Relaxed structures from a DFT study of CH2 adsorbed on Ru(0001) precovered with 2.9 CH2CHCH2 per nm²

They can include metastable forms and reference structures, such as a clean host or a free molecule. Learned potentials proposed many of the starting structures, and made any amorphous part.

A slab (C10H17Ru64), relaxed in rev-vdW-DF2 with the first 32 atoms held:
91
Lattice="10.8425 0 0 -5.4212 9.3898 0 0 0 22.5" pbc="T T F"
Ru 0 1.565 6
Ru 2.711 1.565 6
Ru 5.421 1.565 6
Ru 8.132 1.565 6
Ru -1.355 3.912 6
Ru 1.355 3.912 6
Ru 4.066 3.912 6
Ru 6.777 3.912 6
Ru -2.711 6.26 6
Ru 0 6.26 6
Ru 2.711 6.26 6
Ru 5.421 6.26 6
Ru -4.066 8.607 6
Ru -1.355 8.607 6
Ru 1.355 8.607 6
Ru 4.066 8.607 6
Ru 1.355 0.783 8.138
Ru 4.066 0.783 8.138
Ru 6.777 0.783 8.138
Ru 9.487 0.783 8.138
Ru 0 3.13 8.138
Ru 2.711 3.13 8.138
Ru 5.421 3.13 8.138
Ru 8.132 3.13 8.138
Ru -1.355 5.477 8.138
Ru 1.355 5.477 8.138
Ru 4.066 5.477 8.138
Ru 6.777 5.477 8.138
Ru -2.711 7.825 8.138
Ru 0 7.825 8.138
Ru 2.711 7.825 8.138
Ru 5.421 7.825 8.138
Ru 2.726 6.263 10.246
Ru 0.006 1.559 10.265
Ru 2.71 1.566 10.268
Ru 5.425 1.554 10.272
Ru 8.138 1.56 10.285
Ru -1.346 3.909 10.282
Ru 1.365 3.906 10.266
Ru 4.079 3.916 10.267
Ru 6.781 3.892 10.258
Ru -2.688 6.263 10.253
Ru 0.002 6.262 10.289
Ru 5.416 6.262 10.274
Ru -4.052 8.611 10.275
Ru -1.352 8.61 10.26
Ru 1.367 8.6 10.262
Ru 4.075 8.602 10.271
Ru 9.466 0.737 12.315
Ru 4.069 0.801 12.324
Ru 2.746 3.118 12.323
Ru 8.143 3.125 12.331
Ru 5.375 3.156 12.305
Ru -1.351 5.452 12.338
Ru 1.36 5.49 12.332
Ru -2.73 7.84 12.325
Ru 5.446 7.842 12.345
Ru 1.354 0.777 12.375
Ru 6.798 0.789 12.394
Ru -0.003 3.128 12.375
Ru 4.07 5.441 12.38
Ru 6.758 5.457 12.363
Ru -0.015 7.82 12.373
Ru 2.74 7.852 12.392
C 2.817 6.299 13.768
H 1.793 5.762 14.102
C -2.726 4.829 14.183
C -4.011 6.985 14.163
C 5.45 0.114 14.337
H 4.477 0.679 14.378
C 1.291 2.345 14.388
H -1.76 5.389 14.374
H -3.063 7.565 14.362
C 1.366 0.916 14.534
H 2.254 2.907 14.46
C 0.087 3.109 14.54
C 6.906 5.569 14.482
C -0.061 8.073 14.523
C 6.619 0.918 14.555
H 8.182 3.82 14.631
H 5.974 7.527 14.609
H 3.217 6.505 14.777
H 2.308 0.518 14.926
H 6.441 1.956 14.858
H 0.2 4.136 14.898
H -1.01 7.715 14.936
H 0.479 0.442 14.973
H -0.762 2.571 14.979
H 0.81 7.608 14.997
H 7.466 0.439 15.057
H 6.101 5.098 15.051

A slab (C10H17Ru64), relaxed in rev-vdW-DF2 with the first 32 atoms held:
91
Lattice="10.8425 0 0 -5.4212 9.3898 0 0 0 22.5" pbc="T T F"
Ru 0 1.565 6
Ru 2.711 1.565 6
Ru 5.421 1.565 6
Ru 8.132 1.565 6
Ru -1.355 3.912 6
Ru 1.355 3.912 6
Ru 4.066 3.912 6
Ru 6.777 3.912 6
Ru -2.711 6.26 6
Ru 0 6.26 6
Ru 2.711 6.26 6
Ru 5.421 6.26 6
Ru -4.066 8.607 6
Ru -1.355 8.607 6
Ru 1.355 8.607 6
Ru 4.066 8.607 6
Ru 1.355 0.783 8.138
Ru 4.066 0.783 8.138
Ru 6.777 0.783 8.138
Ru 9.487 0.783 8.138
Ru 0 3.13 8.138
Ru 2.711 3.13 8.138
Ru 5.421 3.13 8.138
Ru 8.132 3.13 8.138
Ru -1.355 5.477 8.138
Ru 1.355 5.477 8.138
Ru 4.066 5.477 8.138
Ru 6.777 5.477 8.138
Ru -2.711 7.825 8.138
Ru 0 7.825 8.138
Ru 2.711 7.825 8.138
Ru 5.421 7.825 8.138
Ru 2.731 6.258 10.24
Ru 0.02 1.57 10.252
Ru 2.718 1.559 10.278
Ru 5.428 1.557 10.262
Ru 8.126 1.565 10.26
Ru -1.352 3.906 10.284
Ru 1.37 3.902 10.287
Ru 4.071 3.913 10.262
Ru 6.787 3.91 10.268
Ru -2.705 6.259 10.27
Ru 0.004 6.26 10.268
Ru 5.43 6.253 10.28
Ru -4.059 8.614 10.276
Ru -1.354 8.599 10.266
Ru 1.364 8.6 10.265
Ru 4.072 8.59 10.257
Ru 6.798 0.745 12.304
Ru 1.351 0.759 12.328
Ru 4.067 0.782 12.319
Ru -0.031 3.152 12.341
Ru 1.377 5.475 12.331
Ru 6.743 5.483 12.317
Ru -2.73 7.831 12.332
Ru 5.462 7.805 12.325
Ru 9.487 0.735 12.356
Ru 2.704 3.117 12.385
Ru 5.455 3.133 12.376
Ru 8.177 3.114 12.359
Ru -1.362 5.482 12.365
Ru 4.104 5.482 12.388
Ru 2.699 7.832 12.363
Ru -0.003 7.854 12.379
C 2.826 6.331 13.765
H 1.845 5.714 14.095
C 10.658 0.283 14.23
C -1.329 2.542 14.227
C 4.109 2.326 14.331
C -1.356 7.166 14.339
H 0.809 0.784 14.388
H 4.058 1.203 14.367
H -0.343 3.043 14.442
H -2.322 7.746 14.385
C 9.492 1.103 14.471
C 5.414 2.899 14.531
C 2.847 2.988 14.541
C -1.479 5.74 14.505
C -0.159 7.93 14.548
H 8.725 3.124 14.735
H 5.236 8.666 14.678
H 6.201 2.204 14.848
H 3.193 6.593 14.776
H 2.049 2.361 14.949
H -2.462 5.396 14.85
H -0.282 8.955 14.907
H 8.644 0.669 15.009
H 5.45 3.87 15.039
H 2.901 3.977 15.008
H -0.637 5.245 15.005
H 0.682 7.409 15.015

A slab (C10H17Ru64), relaxed in rev-vdW-DF2 with the first 32 atoms held:
91
Lattice="10.8425 0 0 -5.4212 9.3898 0 0 0 22.5" pbc="T T F"
Ru 0 1.565 6
Ru 2.711 1.565 6
Ru 5.421 1.565 6
Ru 8.132 1.565 6
Ru -1.355 3.912 6
Ru 1.355 3.912 6
Ru 4.066 3.912 6
Ru 6.777 3.912 6
Ru -2.711 6.26 6
Ru 0 6.26 6
Ru 2.711 6.26 6
Ru 5.421 6.26 6
Ru -4.066 8.607 6
Ru -1.355 8.607 6
Ru 1.355 8.607 6
Ru 4.066 8.607 6
Ru 1.355 0.783 8.138
Ru 4.066 0.783 8.138
Ru 6.777 0.783 8.138
Ru 9.487 0.783 8.138
Ru 0 3.13 8.138
Ru 2.711 3.13 8.138
Ru 5.421 3.13 8.138
Ru 8.132 3.13 8.138
Ru -1.355 5.477 8.138
Ru 1.355 5.477 8.138
Ru 4.066 5.477 8.138
Ru 6.777 5.477 8.138
Ru -2.711 7.825 8.138
Ru 0 7.825 8.138
Ru 2.711 7.825 8.138
Ru 5.421 7.825 8.138
Ru 2.723 1.544 10.25
Ru 8.133 1.559 10.25
Ru 2.727 6.263 10.239
Ru 0.004 1.56 10.271
Ru 5.424 1.568 10.273
Ru -1.352 3.902 10.287
Ru 1.348 3.91 10.27
Ru 4.075 3.917 10.255
Ru 6.781 3.893 10.284
Ru -2.709 6.247 10.26
Ru -0.004 6.257 10.277
Ru 5.425 6.262 10.278
Ru -4.057 8.607 10.271
Ru -1.348 8.595 10.263
Ru 1.361 8.591 10.267
Ru 4.08 8.606 10.264
Ru 6.795 0.725 12.32
Ru 1.36 0.793 12.315
Ru 4.141 0.79 12.337
Ru -0.008 3.142 12.315
Ru -1.349 5.474 12.335
Ru 1.34 5.481 12.346
Ru 6.696 5.465 12.337
Ru 0.015 7.838 12.31
Ru 9.496 0.75 12.384
Ru 2.666 3.095 12.358
Ru 5.359 3.092 12.367
Ru 8.132 3.115 12.38
Ru 4.054 5.464 12.368
Ru -2.669 7.81 12.377
Ru 2.706 7.808 12.367
Ru 5.484 7.783 12.374
C 2.783 6.292 13.779
H 1.779 5.716 14.121
C 4.403 2.14 14.237
C 6.443 6.869 14.241
C 1.863 2.324 14.273
C -1.851 6.971 14.273
H 4.263 1.016 14.365
H 1.775 1.211 14.391
C 8.222 1.555 14.386
H 6.533 5.745 14.383
H -1.803 5.853 14.391
H 7.252 1.004 14.455
C 3.171 2.893 14.473
C 8.168 2.987 14.542
C -3.142 7.578 14.485
C 9.403 0.752 14.552
H 1.02 2.854 14.737
H -0.989 7.463 14.743
H 3.171 6.523 14.789
H 5.576 7.183 14.846
H 5.267 2.403 14.866
H 7.235 3.403 14.934
H 3.821 9.119 14.903
H -0.583 1.249 15.019
H -1.78 3.444 14.984
H 3.249 3.853 14.99
H -3.184 8.516 15.048

A slab (C10H17Ru64), relaxed in rev-vdW-DF2 with the first 32 atoms held:
91
Lattice="10.8425 0 0 -5.4212 9.3898 0 0 0 22.5" pbc="T T F"
Ru 0 1.565 6
Ru 2.711 1.565 6
Ru 5.421 1.565 6
Ru 8.132 1.565 6
Ru -1.355 3.912 6
Ru 1.355 3.912 6
Ru 4.066 3.912 6
Ru 6.777 3.912 6
Ru -2.711 6.26 6
Ru 0 6.26 6
Ru 2.711 6.26 6
Ru 5.421 6.26 6
Ru -4.066 8.607 6
Ru -1.355 8.607 6
Ru 1.355 8.607 6
Ru 4.066 8.607 6
Ru 1.355 0.783 8.138
Ru 4.066 0.783 8.138
Ru 6.777 0.783 8.138
Ru 9.487 0.783 8.138
Ru 0 3.13 8.138
Ru 2.711 3.13 8.138
Ru 5.421 3.13 8.138
Ru 8.132 3.13 8.138
Ru -1.355 5.477 8.138
Ru 1.355 5.477 8.138
Ru 4.066 5.477 8.138
Ru 6.777 5.477 8.138
Ru -2.711 7.825 8.138
Ru 0 7.825 8.138
Ru 2.711 7.825 8.138
Ru 5.421 7.825 8.138
Ru 0.007 1.565 10.271
Ru 2.709 1.561 10.269
Ru 5.426 1.566 10.272
Ru 8.142 1.565 10.275
Ru -1.34 3.91 10.259
Ru 1.36 3.894 10.252
Ru 4.063 3.909 10.267
Ru 6.792 3.914 10.27
Ru -2.713 6.263 10.255
Ru 0.008 6.26 10.28
Ru 2.715 6.257 10.28
Ru 5.436 6.257 10.257
Ru -4.063 8.59 10.253
Ru -1.36 8.608 10.273
Ru 1.359 8.603 10.274
Ru 4.072 8.595 10.273
Ru 1.362 0.777 12.308
Ru 6.779 0.782 12.3
Ru 9.506 0.81 12.307
Ru 5.387 3.124 12.301
Ru -1.356 5.474 12.303
Ru 1.339 5.465 12.349
Ru 4.072 5.478 12.307
Ru 0.014 7.822 12.305
Ru 4.077 0.804 12.408
Ru 0.002 3.103 12.384
Ru 2.732 3.141 12.381
Ru 8.159 3.115 12.403
Ru 6.741 5.439 12.366
Ru -2.665 7.803 12.361
Ru 2.696 7.829 12.403
Ru 5.418 7.871 12.36
C 1.364 3.815 13.788
H 1.321 4.971 14.125
C 3.133 0.038 14.458
C 7.933 4.328 14.459
C 6.636 4.977 14.473
C 3.813 7.413 14.46
C -2.192 7.977 14.46
C 5.034 8.202 14.46
H 2.132 0.475 14.63
C 4.258 0.906 14.589
C 8.118 2.916 14.581
H -2.024 4.967 14.627
H 3.916 6.328 14.639
C 2.506 7.975 14.581
H 4.876 9.255 14.749
H 1.376 3.367 14.797
H 5.808 4.31 14.766
H -1.196 7.604 14.754
H 5.193 0.459 14.947
H 4.078 1.925 14.941
H 7.261 2.332 14.934
H 9.088 2.562 14.941
H 1.702 7.328 14.942
H 2.44 9.014 14.926
H 6.581 5.931 15.006
H -2.983 7.444 14.998
H 5.884 7.773 15.001
